Relaxed structures from a DFT study of La substituting for Hf at the (-111) twin boundary in monoclinic HfO2

They can include metastable forms and reference structures, such as a clean host or a free molecule. Learned potentials proposed many of the starting structures, and made any amorphous part.

A periodic cell (120 Hf and 240 O atoms), relaxed in r2SCAN:
360
Lattice="10.2331 -6.5272 0 9.9524 6.5272 0 3.0351 1.2752 31.4417" pbc="T T T"
O 1.61 0.699 0.155
O 8.338 0.699 0.155
O 15.067 0.7 0.155
O 9.984 -2.739 0.379
O 6.48 3.789 0.379
O 13.209 3.789 0.379
Hf 9.908 -4.949 0.64
O 6.228 -0.584 0.583
O 12.957 -0.584 0.583
Hf 6.403 1.578 0.639
Hf 13.132 1.578 0.638
O 9.453 5.944 0.584
Hf 8.236 -1.39 0.849
Hf 14.965 -1.39 0.849
Hf 11.46 5.137 0.85
O 6.944 -2.948 1.347
O 13.673 -2.948 1.347
Hf 5.024 -2.076 1.261
Hf 11.753 -2.077 1.258
O 10.169 3.579 1.347
Hf 8.248 4.451 1.26
Hf 3.225 1.536 1.365
Hf 9.953 1.536 1.364
Hf 16.682 1.537 1.365
O 3.435 -0.625 1.7
O 10.163 -0.625 1.699
O 16.893 -0.624 1.699
O 11.473 -4.097 1.949
O 7.968 2.43 1.948
O 14.696 2.43 1.95
O 8.691 -4.909 2.265
O 5.186 1.617 2.265
O 11.915 1.618 2.264
O 7.957 -0.941 2.909
O 14.687 -0.939 2.909
O 11.181 5.587 2.911
O 5.179 -1.772 3.298
O 11.908 -1.773 3.295
O 8.403 4.755 3.297
O 2.987 1.328 3.536
O 9.715 1.328 3.534
O 16.444 1.328 3.536
Hf 3.163 -0.859 3.827
Hf 9.892 -0.86 3.824
Hf 16.623 -0.859 3.826
O 9.737 -2.899 3.945
O 6.232 3.627 3.943
O 12.961 3.628 3.944
Hf 11.686 -3.817 4.098
Hf 8.181 2.709 4.097
Hf 14.91 2.709 4.099
Hf 8.443 -4.46 4.269
Hf 4.938 2.068 4.268
Hf 11.667 2.068 4.266
O 10.39 -5.345 4.44
O 6.885 1.181 4.44
O 13.614 1.181 4.441
Hf 6.698 -0.851 4.524
Hf 13.428 -0.852 4.521
Hf 9.922 5.678 4.525
O 6.928 -3.043 4.835
O 13.657 -3.043 4.834
O 10.153 3.484 4.833
O 4.706 0.043 5.034
O 11.435 0.042 5.029
O 18.164 0.043 5.031
O 15.35 -0.75 5.416
O 8.621 -0.748 5.415
O 11.845 5.779 5.419
O 11.477 -3.362 6.089
O 7.971 3.167 6.086
O 14.7 3.168 6.088
O 8.674 -4.181 6.457
O 5.167 2.345 6.457
O 11.898 2.345 6.455
O 6.448 -1.075 6.673
O 13.178 -1.075 6.67
O 9.673 5.453 6.673
Hf 6.685 -3.269 6.984
Hf 13.414 -3.269 6.984
Hf 9.911 3.259 6.979
O 2.991 1.223 7.097
O 9.72 1.224 7.093
O 16.447 1.223 7.089
Hf 4.935 0.332 7.237
Hf 11.67 0.331 7.227
Hf 18.395 0.335 7.24
Hf 8.422 -0.329 7.419
Hf 15.15 -0.329 7.421
Hf 11.644 6.197 7.425
O 10.369 -1.221 7.547
O 3.641 -1.222 7.554
O 17.098 -1.222 7.552
Hf 10.181 -3.256 7.671
Hf 6.674 3.271 7.669
Hf 13.405 3.269 7.671
O 10.419 -5.449 7.982
O 6.909 1.077 7.978
O 13.645 1.078 7.979
O 8.194 -2.343 8.192
O 14.922 -2.344 8.191
O 11.418 4.182 8.19
O 12.12 -3.162 8.566
O 8.615 3.363 8.558
O 15.343 3.359 8.567
O 4.732 0.755 9.24
O 11.472 0.752 9.224
O 18.187 0.762 9.232
O 1.93 -0.042 9.617
O 8.655 -0.043 9.608
O 15.386 -0.043 9.612
O 9.937 -3.482 9.814
O 6.437 3.049 9.815
O 13.161 3.046 9.816
Hf 6.655 0.846 10.124
Hf 13.406 0.853 10.135
Hf 20.127 0.863 10.134
O 6.474 -1.183 10.213
O 13.209 -1.182 10.224
O 9.704 5.351 10.205
Hf 8.422 -2.066 10.378
Hf 15.153 -2.066 10.383
Hf 11.649 4.46 10.38
Hf 8.407 3.825 10.547
Hf 11.911 -2.727 10.567
Hf 15.129 3.801 10.567
O 13.868 -3.626 10.705
O 10.353 2.9 10.699
O 17.086 2.907 10.712
Hf 3.446 0.869 10.844
Hf 10.198 0.858 10.807
Hf 16.901 0.871 10.834
O 10.382 -1.329 11.11
O 17.109 -1.319 11.119
O 13.605 5.207 11.115
O 8.184 1.771 11.345
O 11.688 -4.748 11.365
O 14.907 1.778 11.366
O 5.409 0.94 11.745
O 12.122 0.937 11.722
O 18.841 0.936 11.717
O 8.182 -1.578 12.372
O 14.923 -1.613 12.38
O 11.411 4.902 12.376
O 12.129 -2.424 12.714
O 8.632 4.101 12.691
O 15.343 4.103 12.713
O 9.936 0.625 12.942
O 3.204 0.633 12.974
O 16.648 0.632 12.974
O 9.919 -3.566 13.265
Hf 10.143 -1.536 13.273
Hf 16.875 -1.526 13.284
O 6.441 2.958 13.302
O 13.13 2.959 13.276
Hf 13.37 5.002 13.274
Hf 8.357 2.076 13.375
Hf 11.854 -4.417 13.511
Hf 15.068 2.112 13.507
Hf 18.599 1.388 13.742
Hf 5.15 1.404 13.777
Hf 11.863 1.395 13.761
Hf 6.967 -1.58 13.986
Hf 13.69 -1.568 13.984
O 20.572 0.548 13.962
O 13.825 0.555 13.994
Hf 10.191 4.963 13.988
O 7.158 0.596 14.084
O 13.741 -3.752 14.213
O 16.952 2.784 14.2
O 10.12 2.736 14.27
O 5.044 -0.713 14.516
O 11.736 -0.728 14.526
O 18.485 -0.71 14.495
O 12.104 5.23 14.845
O 8.866 -1.332 14.858
O 15.588 -1.317 14.867
O 11.59 -3.689 15.603
O 12.028 2.205 15.646
O 18.769 2.179 15.639
O 14.812 2.861 15.604
O 5.329 2.209 15.671
O 8.062 3.285 15.907
O 6.862 -1.951 16.194
O 13.578 -1.936 16.191
O 10.171 4.598 16.193
O 16.963 0.341 16.331
O 3.516 0.381 16.315
O 10.225 0.382 16.331
Hf 13.618 -4.09 16.442
Hf 16.849 2.405 16.433
Hf 10.089 2.465 16.475
Hf 18.445 -1.136 16.64
Hf 5.028 -0.997 16.676
Hf 11.735 -0.993 16.675
Hf 8.42 -0.556 16.834
Hf 11.648 5.987 16.843
Hf 15.145 -0.54 16.853
Hf 10.159 -4.172 17.093
O 6.436 0.349 17.116
O 19.905 0.311 17.051
O 13.156 0.356 17.115
Hf 13.385 2.409 17.089
Hf 6.64 2.43 17.152
O 9.918 -1.977 17.362
O 16.576 -1.944 17.444
O 13.152 4.561 17.369
O 12.075 -5.007 17.697
O 8.542 1.503 17.659
O 15.291 1.521 17.687
O 18.071 2.524 18.05
O 4.596 2.549 18.075
O 11.337 2.555 18.058
O 12.072 -1.716 18.604
O 8.558 4.821 18.612
O 15.299 4.814 18.606
O 8.155 -0.879 18.956
O 14.856 -0.845 18.99
O 11.379 5.655 18.964
O 10.334 -3.937 19.275
O 6.831 2.599 19.302
O 13.555 2.599 19.275
Hf 10.12 -1.77 19.544
Hf 16.835 -1.738 19.58
O 3.597 0.295 19.6
O 10.322 0.295 19.582
O 17.042 0.303 19.619
Hf 13.344 4.765 19.553
Hf 11.857 -5.347 19.802
Hf 8.353 1.172 19.797
Hf 15.069 1.188 19.805
Hf 4.855 1.86 19.999
Hf 11.585 1.861 19.988
Hf 18.315 1.86 19.987
O 13.126 -3.804 20.222
Hf 6.623 -1.77 20.216
Hf 13.344 -1.765 20.221
O 9.622 2.72 20.196
O 16.356 2.726 20.206
Hf 9.843 4.759 20.214
O 6.384 0.411 20.52
O 13.102 0.423 20.531
O 19.841 0.414 20.521
O 8.599 -2.649 20.763
O 15.319 -2.642 20.773
O 11.819 3.879 20.765
O 11.397 -1.818 21.12
O 18.138 -1.819 21.131
O 14.627 4.702 21.121
O 8.566 0.687 21.782
O 15.288 0.691 21.792
O 11.789 7.209 21.791
O 4.634 1.55 22.165
O 18.09 1.549 22.163
O 11.356 1.553 22.161
O 6.851 -1.555 22.375
O 13.573 -1.552 22.38
O 10.075 4.972 22.378
Hf 6.617 0.633 22.68
Hf 13.342 0.637 22.685
Hf 20.074 0.632 22.681
O 10.316 -3.852 22.761
O 6.809 2.677 22.766
O 13.536 2.678 22.765
Hf 8.359 -2.962 22.949
Hf 15.086 -2.959 22.954
Hf 11.582 3.568 22.95
Hf 11.608 -2.306 23.115
Hf 8.106 4.22 23.12
Hf 14.834 4.221 23.115
O 9.654 -1.416 23.294
O 16.382 -1.414 23.296
O 12.88 5.112 23.298
Hf 3.121 0.627 23.38
Hf 9.85 0.627 23.379
Hf 16.577 0.628 23.379
O 13.117 -3.712 23.683
O 9.612 2.815 23.684
O 16.341 2.816 23.682
O 5.107 -0.288 23.893
O 11.83 -0.286 23.895
O 18.562 -0.289 23.895
O 7.902 0.567 24.266
O 14.629 0.571 24.271
O 21.358 0.57 24.27
O 15.29 -3.436 24.94
O 11.785 3.09 24.938
O 18.515 3.09 24.937
O 11.37 -2.613 25.294
O 7.866 3.914 25.298
O 14.595 3.914 25.295
O 3.356 0.847 25.53
O 10.083 0.847 25.53
O 16.813 0.848 25.529
Hf 16.575 3.03 25.85
Hf 13.351 -3.497 25.851
O 6.836 -1.459 25.865
O 13.564 -1.458 25.865
Hf 9.847 3.03 25.852
O 10.06 5.069 25.865
Hf 11.605 -0.593 26.069
Hf 18.334 -0.592 26.07
Hf 14.83 5.934 26.069
Hf 8.113 0.09 26.26
Hf 14.842 0.09 26.261
Hf 11.338 6.617 26.261
O 6.145 0.968 26.441
O 12.873 0.968 26.444
O 19.602 0.968 26.444
Hf 9.855 -3.511 26.508
Hf 6.35 3.016 26.51
Hf 13.079 3.016 26.508
O 9.629 -1.324 26.779
O 16.357 -1.323 26.779
O 12.853 5.203 26.779
O 11.828 -4.406 27.081
O 8.323 2.121 27.081
O 15.051 2.121 27.081
O 14.622 -3.56 27.459
O 11.118 2.967 27.459
O 17.846 2.967 27.458
O 11.85 -1.257 28.006
O 18.578 -1.257 28.006
O 15.074 5.271 28.005
O 7.899 -0.225 28.398
O 14.627 -0.225 28.399
O 11.123 6.302 28.399
O 10.094 -3.302 28.639
O 6.589 3.226 28.64
O 13.318 3.226 28.639
Hf 9.813 -1.116 28.941
Hf 16.541 -1.115 28.942
Hf 13.037 5.412 28.942
O 3.288 0.953 29.031
O 10.017 0.953 29.031
O 16.745 0.953 29.031
Hf 8.028 1.814 29.227
Hf 14.756 1.814 29.227
Hf 21.484 1.815 29.227
Hf 4.726 2.406 29.439
Hf 11.454 2.406 29.438
Hf 18.183 2.407 29.437
Hf 13.078 -1.159 29.605
Hf 9.573 5.368 29.604
Hf 16.302 5.368 29.604
O 6.197 0.914 29.756
O 12.925 0.914 29.757
O 19.654 0.914 29.757
O 13.001 -3.317 29.889
O 9.496 3.21 29.889
O 16.225 3.209 29.889
O 8.373 -1.972 30.189
O 15.102 -1.97 30.192
O 11.598 4.556 30.191
O 11.128 -0.957 30.43
O 17.857 -0.957 30.43
O 14.352 5.571 30.43
O 7.53 2.601 31.238
O 14.259 2.601 31.238
O 20.987 2.601 31.238

A periodic cell (119 Hf, 1 La and 240 O atoms, charge -1), relaxed in r2SCAN:
360
Lattice="10.2331 -6.5272 0 9.9524 6.5272 0 3.0351 1.2752 31.4417" pbc="T T T"
O 1.696 0.663 0.054
O 8.424 0.664 0.055
O 15.152 0.663 0.054
O 10.06 -2.776 0.283
O 6.555 3.75 0.283
O 13.283 3.75 0.282
Hf 9.994 -4.986 0.535
O 6.315 -0.619 0.477
O 13.042 -0.619 0.476
Hf 6.49 1.542 0.536
Hf 13.218 1.542 0.536
O 9.538 5.909 0.476
Hf 8.325 -1.424 0.748
Hf 15.052 -1.425 0.748
Hf 11.549 5.102 0.746
Hf 5.112 -2.117 1.141
Hf 11.84 -2.116 1.142
Hf 8.336 4.41 1.141
O 7.035 -2.984 1.249
O 13.762 -2.984 1.248
O 10.258 3.544 1.248
Hf 3.312 1.501 1.259
Hf 10.04 1.501 1.26
Hf 16.768 1.501 1.259
O 3.527 -0.659 1.589
O 10.255 -0.659 1.59
O 16.983 -0.659 1.589
O 11.561 -4.133 1.84
O 8.056 2.394 1.84
O 14.784 2.394 1.84
O 8.779 -4.95 2.158
O 5.274 1.579 2.159
O 12.003 1.578 2.16
O 8.049 -0.97 2.801
O 14.776 -0.97 2.8
O 11.273 5.556 2.799
O 5.271 -1.808 3.182
O 11.998 -1.808 3.183
O 8.494 4.718 3.181
O 3.075 1.292 3.427
O 9.804 1.292 3.428
O 16.532 1.293 3.427
Hf 3.259 -0.895 3.714
Hf 9.987 -0.894 3.717
Hf 16.713 -0.895 3.713
O 9.826 -2.935 3.828
O 6.322 3.593 3.831
O 13.05 3.593 3.83
Hf 11.776 -3.851 3.986
Hf 8.273 2.677 3.987
Hf 15 2.677 3.987
Hf 8.533 -4.493 4.158
Hf 5.029 2.034 4.159
Hf 11.757 2.034 4.161
O 10.481 -5.38 4.33
O 6.978 1.148 4.33
O 13.705 1.148 4.33
Hf 6.79 -0.885 4.412
Hf 13.515 -0.884 4.413
Hf 10.014 5.641 4.409
O 7.02 -3.076 4.719
O 13.75 -3.076 4.718
O 10.245 3.451 4.719
O 4.8 0.007 4.914
O 11.527 0.008 4.918
O 18.255 0.006 4.914
O 8.713 -0.787 5.304
O 15.44 -0.783 5.302
O 11.937 5.741 5.301
O 11.568 -3.388 5.969
O 8.065 3.137 5.972
O 14.791 3.137 5.972
O 8.766 -4.218 6.337
O 5.263 2.311 6.34
O 11.989 2.312 6.342
O 6.541 -1.109 6.558
O 13.268 -1.107 6.558
O 9.765 5.417 6.555
Hf 6.778 -3.301 6.87
Hf 13.506 -3.303 6.867
Hf 10.002 3.225 6.873
O 3.085 1.189 6.966
O 9.813 1.188 6.974
O 16.539 1.19 6.971
Hf 5.035 0.3 7.121
Hf 11.758 0.301 7.13
Hf 18.489 0.297 7.113
Hf 1.788 -0.362 7.306
Hf 8.515 -0.364 7.313
Hf 15.239 -0.359 7.307
O 3.736 -1.254 7.434
O 10.466 -1.257 7.438
O 17.189 -1.254 7.432
Hf 10.272 -3.291 7.554
Hf 6.772 3.237 7.558
Hf 13.496 3.238 7.558
O 10.514 -5.482 7.854
O 7.013 1.045 7.86
O 13.732 1.048 7.861
O 8.289 -2.382 8.069
O 15.016 -2.376 8.067
O 11.513 4.152 8.072
O 12.212 -3.208 8.441
O 8.709 3.328 8.446
O 15.436 3.329 8.446
O 4.831 0.728 9.105
O 11.553 0.73 9.121
O 18.293 0.722 9.102
O 2.023 -0.073 9.49
O 8.759 -0.085 9.489
O 15.474 -0.067 9.488
O 10.037 -3.509 9.695
O 6.525 3.009 9.694
O 13.257 3.013 9.697
Hf 6.77 0.824 10.022
Hf 13.478 0.826 10.022
Hf 20.215 0.815 10.008
O 6.578 -1.213 10.092
O 13.291 -1.211 10.062
O 9.797 5.311 10.102
Hf 15.244 -2.099 10.248
Hf 8.522 -2.096 10.269
Hf 11.743 4.43 10.268
Hf 12.001 -2.739 10.438
Hf 15.229 3.783 10.449
Hf 8.5 3.758 10.459
O 13.951 -3.654 10.582
O 10.464 2.869 10.578
O 17.18 2.869 10.572
Hf 3.559 0.831 10.705
Hf 10.266 0.837 10.733
Hf 17.005 0.836 10.694
O 17.206 -1.356 10.971
O 10.478 -1.349 10.999
O 13.705 5.17 10.987
O 11.775 -4.786 11.243
O 8.284 1.728 11.226
O 15 1.749 11.248
O 5.482 0.899 11.593
O 12.223 0.908 11.624
O 18.955 0.932 11.595
O 14.983 -1.605 12.217
O 8.295 -1.653 12.258
O 11.52 4.896 12.257
O 12.22 -2.457 12.573
O 8.728 4.021 12.573
O 15.465 4.064 12.583
O 3.301 0.599 12.826
O 16.734 0.623 12.795
O 10.023 0.605 12.859
Hf 16.95 -1.581 13.126
O 6.504 2.911 13.111
O 10.021 -3.597 13.217
Hf 10.247 -1.551 13.175
O 13.283 2.915 13.185
Hf 13.484 4.96 13.168
Hf 11.944 -4.477 13.3
Hf 15.208 2.036 13.328
Hf 8.45 2.075 13.409
Hf 5.236 1.362 13.65
Hf 18.659 1.382 13.635
Hf 11.979 1.374 13.672
O 7.196 0.516 13.834
Hf 7.066 -1.581 13.873
Hf 13.791 -1.612 13.857
O 13.975 0.535 13.938
Hf 10.299 4.926 13.869
O 20.713 0.563 13.983
O 13.727 -3.813 14.142
O 10.345 2.758 14.083
O 17.023 2.771 14.135
O 18.574 -0.687 14.163
O 5.119 -0.736 14.385
O 11.855 -0.722 14.379
O 15.679 -1.505 14.688
O 8.977 -1.331 14.744
O 12.227 5.186 14.728
O 5.408 2.177 15.523
O 8.183 2.74 15.461
O 18.815 1.897 15.635
O 12.144 2.189 15.56
O 11.611 -3.31 15.712
O 16.522 0.563 15.766
O 14.861 3.232 15.767
O 10.258 4.571 16.05
O 13.698 -1.953 16.076
O 7.019 -1.931 16.081
O 3.606 0.335 16.229
O 10.318 0.352 16.222
Hf 10.202 2.436 16.331
Hf 13.708 -4.1 16.364
Hf 16.828 2.46 16.362
Hf 5.078 -1.135 16.542
Hf 11.765 -1.142 16.525
La 18.461 -0.723 16.543
Hf 15.115 -0.566 16.723
Hf 11.773 5.938 16.74
Hf 8.492 -0.521 16.755
Hf 10.262 -4.119 17.041
O 6.519 0.322 16.956
O 13.201 0.306 16.972
Hf 6.735 2.382 16.997
Hf 13.438 2.379 17.063
O 20.256 0.399 17.214
O 9.919 -1.963 17.329
O 16.565 -1.974 17.326
O 13.186 4.543 17.348
O 12.268 -4.893 17.631
O 8.648 1.533 17.617
O 15.344 1.527 17.651
O 18.123 2.432 17.947
O 4.712 2.485 17.954
O 11.406 2.519 17.981
O 12.124 -1.716 18.511
O 15.379 4.802 18.517
O 8.613 4.699 18.615
O 8.206 -0.859 18.889
O 14.911 -0.852 18.915
O 11.481 5.638 18.928
O 10.396 -3.927 19.197
O 6.892 2.57 19.201
O 13.618 2.581 19.227
Hf 10.179 -1.75 19.474
Hf 16.909 -1.784 19.471
O 3.676 0.28 19.537
O 10.385 0.29 19.532
O 17.133 0.276 19.458
Hf 13.407 4.759 19.49
Hf 11.927 -5.364 19.681
Hf 8.416 1.182 19.721
Hf 15.139 1.164 19.723
Hf 4.929 1.843 19.897
Hf 11.649 1.849 19.917
Hf 18.386 1.842 19.899
O 13.207 -3.816 20.125
Hf 6.691 -1.777 20.13
Hf 13.409 -1.78 20.123
O 16.434 2.705 20.135
Hf 9.897 4.746 20.132
O 9.702 2.697 20.188
O 19.91 0.407 20.436
O 6.453 0.4 20.453
O 13.17 0.407 20.461
O 8.665 -2.657 20.678
O 15.392 -2.668 20.689
O 11.899 3.855 20.706
O 11.469 -1.829 21.043
O 7.947 4.726 21.081
O 14.709 4.694 21.05
O 8.632 0.657 21.715
O 15.374 0.655 21.711
O 11.859 7.208 21.696
O 4.706 1.529 22.086
O 11.437 1.526 22.101
O 18.162 1.527 22.078
O 6.926 -1.574 22.303
O 13.649 -1.571 22.294
O 10.146 4.961 22.313
Hf 6.685 0.616 22.596
Hf 13.416 0.614 22.599
Hf 20.146 0.614 22.584
O 10.385 -3.867 22.676
O 6.883 2.658 22.68
O 13.617 2.656 22.684
Hf 8.431 -2.98 22.858
Hf 15.158 -2.978 22.856
Hf 11.651 3.551 22.858
Hf 11.682 -2.327 23.022
Hf 8.177 4.204 23.032
Hf 14.909 4.199 23.029
O 9.727 -1.438 23.224
O 16.449 -1.439 23.248
O 12.953 5.092 23.219
Hf 3.19 0.608 23.279
Hf 9.92 0.607 23.291
Hf 16.654 0.603 23.293
O 13.191 -3.73 23.597
O 9.686 2.794 23.603
O 16.418 2.792 23.6
O 5.18 -0.311 23.815
O 11.909 -0.315 23.816
O 18.634 -0.303 23.818
O 7.972 0.558 24.192
O 14.704 0.558 24.192
O 21.43 0.559 24.182
O 15.364 -3.472 24.853
O 11.861 3.063 24.855
O 18.589 3.062 24.852
O 11.448 -2.641 25.211
O 7.944 3.889 25.22
O 14.672 3.887 25.213
O 3.43 0.824 25.442
O 10.161 0.824 25.448
O 16.889 0.826 25.452
Hf 13.426 -3.522 25.756
O 6.913 -1.483 25.774
O 13.643 -1.484 25.774
Hf 9.921 3.006 25.759
Hf 16.649 3.006 25.759
O 10.138 5.045 25.772
Hf 11.681 -0.618 25.974
Hf 18.408 -0.615 25.976
Hf 14.903 5.912 25.972
Hf 8.19 0.064 26.167
Hf 14.919 0.064 26.167
Hf 11.414 6.592 26.161
Hf 9.931 -3.537 26.413
O 6.219 0.94 26.368
O 12.948 0.941 26.366
O 19.678 0.942 26.365
Hf 6.424 2.989 26.414
Hf 13.154 2.99 26.414
O 9.706 -1.351 26.689
O 16.434 -1.351 26.69
O 12.93 5.178 26.688
O 11.905 -4.434 26.993
O 8.4 2.091 26.995
O 15.128 2.093 26.995
O 14.697 -3.578 27.372
O 11.194 2.95 27.373
O 17.922 2.949 27.372
O 11.929 -1.293 27.912
O 18.657 -1.292 27.913
O 15.152 5.234 27.911
O 7.98 -0.259 28.311
O 14.708 -0.258 28.311
O 11.203 6.269 28.308
O 10.171 -3.331 28.55
O 6.666 3.196 28.551
O 13.394 3.197 28.551
Hf 9.891 -1.149 28.847
Hf 16.619 -1.149 28.847
Hf 13.114 5.379 28.845
O 3.372 0.92 28.931
O 10.101 0.919 28.932
O 16.829 0.92 28.931
Hf 8.108 1.781 29.127
Hf 14.837 1.782 29.128
Hf 21.566 1.781 29.126
Hf 4.807 2.372 29.338
Hf 11.535 2.372 29.339
Hf 18.264 2.372 29.339
Hf 13.157 -1.192 29.506
Hf 9.652 5.336 29.505
Hf 16.38 5.335 29.504
O 6.277 0.88 29.66
O 13.005 0.881 29.66
O 19.735 0.881 29.659
O 13.086 -3.351 29.791
O 9.582 3.177 29.792
O 16.31 3.177 29.791
O 8.456 -1.992 30.117
O 15.184 -1.992 30.116
O 11.679 4.539 30.117
O 11.21 -0.99 30.331
O 17.938 -0.989 30.331
O 14.433 5.538 30.33
O 7.616 2.567 31.135
O 14.344 2.568 31.136
O 21.072 2.567 31.134
